First-principles data

tetragonal TaVMo (space group #129) / r²SCAN / reflectance (450 nm): 55 % / reflectance (550 nm): 59 % / reflectance (633 nm): 59 % / reflectance (650 nm): 59 %
monoclinic Pd5Sb (space group #12) / r²SCAN / absorption of a small sphere in water (400 to 700 nm): 20 μm²/μm³ / absorption of a small sphere in water (700 to 1350 nm): 4.3 μm²/μm³